At the DFT (PBEsol) level, perovskite-type BaTiO₃ in which strontium replaces 1 of the barium atoms and zirconium replaces 1 of the titanium atoms in 8 formula units (one special quasirandom structure, stress-free geometry, space group R3m, pseudocubic a ≤ b ≤ c, mechanically clamped single domain at 0 K) (remark: the same calculation in r2SCAN+rVV10 missed its lab check; the cell is polar, so this may be a frozen ferroelectric's response) shows a lowest principal static k-value of 34.6, a second-largest eigenvalue of the total (electronic + ionic) dielectric tensor of 54.6 and a maximum static dielectric eigenvalue ε_max of 54.6.

At the DFT (PBEsol) level, perovskite-type CaTiO₃ in which neodymium replaces 6 of the calcium atoms and aluminum replaces 6 of the titanium atoms in 8 formula units (single special quasi-random cell, stress-free bulk, Pm, pseudocubic a ≤ b ≤ c, single domain, 0 K, fixed strain) (remark: the same calculation in r2SCAN+rVV10 missed its lab check; r2SCAN+rVV10 overestimates undoped CaTiO3's permittivity) shows a lowest principal static k-value of 21.7, a second-largest eigenvalue of the total (electronic + ionic) dielectric tensor of 29.7 and a maximum static dielectric eigenvalue ε_max of 32.3.